Computed values

[r2SCAN meta-GGA] substitutional silicon defect (Si_C) near the SiO₂-on-SiC interface (4H polytype, (1-100) plane), on the 4H-SiC side, 1.0 Å from interface 2, site with 4 Si nearest neighbors (remark: one site in one model; one charge is only metastable; its rebonding leaves an atom further out short of a bond; the same calculation in HSE06 missed its lab check): thermodynamic transition level ε(+2/+1) relative to the 4H-SiC valence band maximum = -0.47 eV